First-principles data

- Li$_{5}$LuF$_{8}$ (space group #119): DFT (PBEsol) (remark: doubtful: two programs disagree under PBEsol) theoretical E$_{g}$ 7.44 eV
- D022 VPd3 (space group I4/mmm), +4.5% shear strain between [100] and [001]: hybrid DFT (HSE06) (remark: doubtful: the cell isn't fully relaxed) theoretical E$_{g}$ 0.00 eV
- Mg2AuGaSe4 (space group I-42m), at 4 GPa: DFT (r2SCAN) theoretical E$_{g}$ 1.59 eV
- Fe$_{5}$Hf (space group #216), at a pressure of 2.5 GPa: DFT (r2SCAN) theoretical E$_{g}$ 0.00 eV